rev-vdW-DF2 run on (110) facet of NiAl, Al/Ni-terminated, with adsorbed NO, slab area 0.94 × 10⁻¹⁴ cm² per cell (remark: at best metastable in rev-vdW-DF2) finished: φ (coverage 12.8 nm⁻²) = 6.83 eV, mean net charge per adsorbate from Bader analysis, coverage 12.8 per nm² = -0.87 e
rev-vdW-DF2 run on CH/Rh(111), slab area 1.01 × 10⁻¹⁴ cm² per cell finished: φ (coverage 1.0 nm⁻²) = 5.25 eV, mean net charge per adsorbate from Bader analysis, coverage 1.0 per nm² = -0.28 e, φ (coverage 4.0 nm⁻²) = 4.77 eV, mean net charge per adsorbate from Bader analysis, coverage 4.0 per nm² = -0.28 e, φ (coverage 6.0 nm⁻²) = 4.46 eV, mean net charge per adsorbate from Bader analysis, coverage 6.0 per nm² = -0.28 e
PBEsol on rescaled r2SCAN geometries run on hexagonal Ru [P6₃/mmc], free-standing 3.05 nm thick (10-10) film, 26 atomic layers, Ru termination top and bottom, bulk-truncated d_12 = 0.78 Å (remark: this method missed its lab check on elements' work functions) finished: WF = 4.90 eV
rev-vdW-DF2 run on adlayer of iPr-dad on Co/Si-terminated CoSi2(110), 1.62 nm² cell, iPr-dad: 1,4-diisopropyl-1,4-diazabutadiene finished: φ (coverage 0.6 nm⁻²) = 4.16 eV, mean net charge per adsorbate from Bader analysis, coverage 0.6 per nm² = -1.41 e, φ (coverage 1.2 nm⁻²) = 3.57 eV, mean net charge per adsorbate from Bader analysis, coverage 1.2 per nm² = -1.83 e, φ (coverage 1.9 nm⁻²) = 3.12 eV, mean net charge per adsorbate from Bader analysis, coverage 1.9 per nm² = -1.37 e
r2SCAN+rVV10 run on O-covered Al(111) at a coverage of 7.3 O atoms/nm², starting from the clean surface, periodic surface cell, 0.83 nm² in area (remark: this method missed its lab check on level shifts) finished: φ = 4.28 eV, work function change relative to the unmodified surface = 0.09 eV
r2SCAN+rVV10 run on Cl-covered Mo(100) at a coverage of 10.1 Cl atoms/nm², starting from the clean surface, periodic surface cell, 0.79 nm² in area (remark: r2SCAN+rVV10's magnetism here may be an artefact; this method missed its lab check on level shifts) finished: φ = 5.23 eV, work function change relative to the unmodified surface = 1.08 eV
PBEsol on rescaled r2SCAN geometries run on hexagonal TaN [P6̄m2], free-standing 0.72 nm thick (0001) film, 5-atomic-layer slab, Ta termination on both surfaces, ordered O overlayer adsorbed on the upper one at a coverage of 6.7 atoms/nm² (remark: this method missed its lab check on elements' work functions) finished: average work function of the top and bottom surfaces = 5.22 eV
r2SCAN+rVV10 run on O-covered Cu(100) at a coverage of 23.7 O atoms/nm², starting from the clean surface, periodic surface cell, 1.01 nm² in area (remark: a rebuilt layer, which a real surface needn't reach; its electronic state is in doubt; r2SCAN+rVV10's magnetism here may be an artefact; this method missed its lab check on level shifts) finished: φ = 5.73 eV, work function change relative to the unmodified surface = 1.13 eV
PBEsol on rescaled r2SCAN geometries run on orthorhombic TiSi₂ [Fddd], free-standing 0.62 nm thick (010) film, a < b < c setting, 9 atomic planes, Si-terminated top and bottom, as-cut spacing of 0.72 Å to the next Ti plane (remark: this method missed its lab check on elements' work functions) finished: WF = 4.58 eV
r²SCAN run on cubic Au [Fm3̄m], free-standing 1.32 nm diameter [100] nanowire, 32 atoms in one repeat length (remark: this method missed its lab check on elements' work functions) finished: WF = 4.99 eV
RPBE on rescaled r2SCAN geometries run on cubic CoSi [P2₁3], free-standing 0.59 nm diameter [111] nanowire, 20-atom Co₁₀Si₁₀ repeat unit (remark: this method missed its lab check on elements' work functions) finished: WF = 4.32 eV
rev-vdW-DF2 run on platinum (111) substrate carrying an adsorbed layer of atomic phosphorus, slab area 1.29 × 10⁻¹⁴ cm² per cell (remark: the surface itself rearranges) finished: φ (coverage 9.3 nm⁻²) = 5.11 eV, mean net charge per adsorbate from Bader analysis, coverage 9.3 per nm² = 0.32 e, φ (coverage 11.7 nm⁻²) = 4.95 eV, mean net charge per adsorbate from Bader analysis, coverage 11.7 per nm² = 0.24 e